First-principles data

Calculations on La2FeAlO6 (I4/m) with DFT-PBEsol (remark: not the ground state; doubtful) yield a m<sub>e</sub>* of 1.93 m_0.
With DFT-PBEsol, we obtain for a neutral vacancy on the Nb sublattice (VNb) in YNbAsO (P4/nmm) (supercell size: 32 atoms, reference: pure elements) (remark: doubtful) a formation energy of 1.65 eV.
Calculations on Au<sub>3</sub>AgZn<sub>4</sub> (R-3m) with optPBE-vdW (remark: doubtful: it includes the strain energy of another functional's geometry) yield a formation energy per atom of -0.15 eV/atom.
With DFT-PBEsol, we obtain for a (1 0 0)-oriented LaRhAgGa<sub>2</sub> surface (P4/nmm) (6.5 Å slab) a calculated band-gap energy of 0.00 eV.